First-principles data

r²SCAN run on kappa-phase BMo₄Zr₉ finished: mean interband ε2 from 800 to 2500 nm = 54
r²SCAN run on InIrRhTi [I4̄m2] finished: mean interband ε2 from 800 to 2500 nm = 14
r²SCAN run on Pd₉SnZr₂ [P4/mmm] finished: mean interband ε2 from 800 to 2500 nm = 31
r²SCAN run on Ru₅Ta₄Zr [P4/mmm] finished: mean interband ε2 from 800 to 2500 nm = 35
r²SCAN run on Al₃RhSc₂ [R3̄m] finished: mean interband ε2 from 800 to 2500 nm = 38
r²SCAN run on CuGe₂In₃La₃ [P6̄2m] finished: mean interband ε2 from 800 to 2500 nm = 34
r²SCAN run on CoCuHfNi [Pmmm] finished: mean interband ε2 from 800 to 2500 nm = 27
r²SCAN run on Zr4AgSi4 [C2/m] finished: mean interband ε2 from 800 to 2500 nm = 31
r²SCAN run on Ag₂Au₃Cu₂ [Cmmm] finished: mean interband ε2 from 800 to 2500 nm = 18
r²SCAN run on Hf₃Ni₁₂Ta [P4/mmm] finished: mean interband ε2 from 800 to 2500 nm = 18
r²SCAN run on Zr5Sn3Ge [P63/mcm] finished: mean interband ε2 from 800 to 2500 nm = 24
r²SCAN run on MgVNi2 [P4/mmm] finished: mean interband ε2 from 800 to 2500 nm = 35
r²SCAN run on L10 AuCu finished: mean interband ε2 from 800 to 2500 nm = 6.4
r2SCAN+rVV10 run on CsPaPt₂Sb₂ [P3̄m1] finished: mean interband ε2 from 800 to 2500 nm = 13
r2SCAN+rVV10 run on SSi₃Te₃Y₈ [R3̄m] finished: mean interband ε2 from 800 to 2500 nm = 13
r²SCAN run on BaRh3Ge2 [Imma] finished: mean interband ε2 from 800 to 2500 nm = 19
r²SCAN run on Ca2Ru2Ga2C [C2/m] finished: mean interband ε2 from 800 to 2500 nm = 26
r²SCAN run on Ge₄IrPt₂ [C2/m] finished: mean interband ε2 from 800 to 2500 nm = 28
r²SCAN run on NbPt₁₂Sc₃ [P4/mmm] finished: mean interband ε2 from 800 to 2500 nm = 28
r²SCAN run on Ta6CoAl2 [P-62m] finished: mean interband ε2 from 800 to 2500 nm = 35
r²SCAN run on InSe₂Ti [R3m] finished: mean interband ε2 from 800 to 2500 nm = 24
r²SCAN run on IrRu₃V₄ [Pmmm] finished: mean interband ε2 from 800 to 2500 nm = 34
r²SCAN run on Ca₃Ga₃Ge₂Zn [P6̄2m] finished: mean interband ε2 from 800 to 2500 nm = 27
r²SCAN run on B₂CoIrSc [I4̄m2] finished: mean interband ε2 from 800 to 2500 nm = 23